First-principles data

We ran HSE06 hybrid DFT on a (110) surface slab of Br1 Mg1 Sb1 Se2 (thickness ≈ 11 Å, indices referred to the ordered cell, I substituted for the outermost Br) and found that its calculated minimum direct band gap is 2.400 eV.

We ran DFT (PBEsol) on the (010) face of ordered In0.2Ga0.6Al0.2Sb (No. 8) (4.4 Å thick film) and found that its calculated minimum direct band gap is 1.204 eV.

We ran HSE06 hybrid DFT on the (11-20) face of Bi1 Cu1 S2 (No. 166) (4.2 Å thick film) and found that its calculated minimum direct band gap is 2.941 eV. Experiment gives bulk Bi1 Cu1 S2 (Pnma) a band gap of 1.65 eV (approximate value).

We ran DFT-LDA on a 2D slab of Cl1 I2 In1 Pb1 (No. 63) (1-layer) and found that its calculated minimum direct band gap is 2.230 eV.

We ran HSE06 hybrid DFT on the (010) face of Co1 La1 N3 (No. 12) (4.0 Å thick film) and found that its calculated minimum direct band gap is 1.614 eV.

We ran HSE06 hybrid DFT on the (100) face of Ag1 Ga1 O4 Zn2 (No. 121) (7.2 Å thick film) and found that its calculated minimum direct band gap is 2.168 eV.

When Al1 As1 S1 Si1 (No. 156) is calculated with HSEsol, the calculated minimum direct band gap is 2.780 eV and the hole effective mass mh* harmonically averaged over directions is 0.526 m₀.

When Cu1 O6 Y3 (No. 2) is calculated with HSE06 hybrid DFT, the calculated minimum direct band gap is 2.563 eV.